DFT results

[r2SCAN] PtSi15C16 (space group Cm): bulk modulus = 224 GPa